compound	system	method	remark	result
gaseous CHFBr	name: bromofluoromethyl radical	PBE0-D3(BJ)//ωB97X-D3(BJ)	-	adiabatic ionization energy 8.38 eV
gaseous SiH2CH2	-	ωB97M-V//ωB97X-D3(BJ)	not checked against measurements	adiabatic ionization energy 8.61 eV
gaseous GaEt3	name: triethylgallium (TEGa)	CCSD(T)//ωB97X-D3(BJ)	not checked against measurements	adiabatic ionization energy 8.06 eV
gaseous SeH(CF3)	name: hydrido(trifluoromethyl)selenium	r²SCAN-D4//ωB97X-D3(BJ)	not checked against measurements	adiabatic ionization energy 9.84 eV; adiabatic electron affinity 0.37 eV; anion vertical detachment energy 2.04 eV
gaseous WO(OMe)	name: methoxooxotungsten	ωB97M-V//ωB97X-D3(BJ)	not checked against measurements; a ground state's spin is unsure	adiabatic ionization energy 7.74 eV; adiabatic electron affinity 1.51 eV; anion vertical detachment energy 1.63 eV
gaseous (CH3)2CHNC(CH3)NC(CH3)2	-	ωB97M-V//ωB97X-D3(BJ)	not checked against measurements	adiabatic ionization energy 7.85 eV
gaseous V(O)H3	name: trihydridooxovanadium	r²SCAN-D4//ωB97X-D3(BJ)	not checked against measurements; lacks the spin-orbit correction	adiabatic ionization energy (the cation is rearranged) 7.82 eV
gaseous PtMe	name: methylplatinum	CCSD(T)//ωB97X-D3(BJ)	not checked against measurements; lacks the spin-orbit correction	adiabatic ionization energy 8.79 eV
gaseous IrBr3	name: iridium tribromide	CCSD(T)//ωB97X-D3(BJ)	not checked against measurements; a ground state's spin is unsure	adiabatic ionization energy 9.14 eV; adiabatic electron affinity 3.44 eV; anion vertical detachment energy 3.56 eV
gaseous IrO2F	name: fluorodioxoiridium	CCSD(T)//ωB97X-D3(BJ)	not checked against measurements; spin-contaminated	adiabatic ionization energy 11.00 eV
gaseous Ru(iPrCp)	name: (isopropylcyclopentadienyl)ruthenium	B2GP-PLYP-D3(BJ)//ωB97X-D3(BJ)	not checked against measurements	adiabatic ionization energy 5.35 eV; vertical electron affinity 0.47 eV
gaseous Zn(GeH3)	name: (germyl)zinc	ωB97M-V//ωB97X-D3(BJ)	not checked against measurements	adiabatic ionization energy 6.82 eV
gaseous [GaBr3]2	name: gallium tribromide dimer	r²SCAN-D4//ωB97X-D3(BJ)	not checked against measurements	adiabatic ionization energy 9.35 eV; vertical electron affinity 1.26 eV; adiabatic electron affinity (the anion is rearranged) 2.63 eV; anion vertical detachment energy (the anion is rearranged) 4.58 eV
gaseous SiClBr	name: bromochlorosilylene	r²SCAN-D4//ωB97X-D3(BJ)	-	adiabatic ionization energy 9.15 eV
gaseous AlH2(py)	name: dihydrido(pyridine)aluminium	ωB97M-V//ωB97X-D3(BJ)	not checked against measurements	adiabatic ionization energy 5.20 eV
gaseous IrI	name: iridium monoiodide	B2GP-PLYP-D3(BJ)//ωB97X-D3(BJ)	not checked against measurements; includes a large, rough spin-orbit shift; the ion may have a lower form	adiabatic ionization energy 8.51 eV
gaseous GeH3I	name: iodogermane	B2GP-PLYP-D3(BJ)//ωB97X-D3(BJ)	not checked against measurements	adiabatic ionization energy 9.24 eV; adiabatic electron affinity 0.60 eV
gaseous SiF2(OAc)	name: (acetato)difluorosilicon	ωB97M-V//ωB97X-D3(BJ)	not checked against measurements	adiabatic ionization energy 6.31 eV
gaseous IrI3	name: iridium triiodide	r²SCAN-D4//ωB97X-D3(BJ)	not checked against measurements; a ground state's spin is unsure	adiabatic ionization energy 7.69 eV; adiabatic electron affinity 3.47 eV
gaseous InCl(NEtMe)	name: chloro(ethylmethylamido)indium	ωB97M-V//ωB97X-D3(BJ)	not checked against measurements; the ion is at best metastable	adiabatic ionization energy (the cation is rearranged) 7.01 eV
gaseous FeCpH(CO)	name: carbonyl(cyclopentadienyl)hydridoiron	r²SCAN-D4//ωB97X-D3(BJ)	not checked against measurements	adiabatic ionization energy (the cation is rearranged) 7.35 eV; vertical electron affinity 1.06 eV; adiabatic electron affinity 1.34 eV; anion vertical detachment energy 1.38 eV
gaseous CdBr2	name: cadmium dibromide	r²SCAN-D4//ωB97X-D3(BJ)	not checked against measurements	adiabatic ionization energy 10.08 eV; vertical electron affinity 0.75 eV; adiabatic electron affinity 1.68 eV; anion vertical detachment energy 2.64 eV
gaseous CHFBrI	name: bromofluoroiodomethane	PBE0-D3(BJ)//ωB97X-D3(BJ)	not checked against measurements	adiabatic ionization energy (the cation is rearranged) 9.52 eV; vertical electron affinity 0.17 eV; adiabatic electron affinity (the anion is in loosely held pieces) 1.39 eV; anion vertical detachment energy (the anion is in loosely held pieces) 3.35 eV
gaseous NCC	-	ωB97M-V//ωB97X-D3(BJ)	not checked against measurements	adiabatic ionization energy 10.88 eV